Simulation summary

1. Si7C (Amm2), -3% biaxial strain in the (010) plane: r2SCAN meta-GGA density of states within about 0.2 eV of the Fermi energy 0.098 states/eV per atom, strain-induced change in total energy 21.72 meV/atom, mean in-plane stress σ<sub>∥</sub> (positive = tensile) -6.479 GPa
2. B2 NiMn (Pm-3m), +1.6% uniaxial strain along [110]: rSCAN density of states within about 0.2 eV of the Fermi energy 0.542 states/eV per atom, ⟨v<sub>F</sub>⟩ 4.150 10⁵ m/s, near-E<sub>F</sub> spin polarization -41.04 %, maximum site-projected spin moment 3.854 Bohr magnetons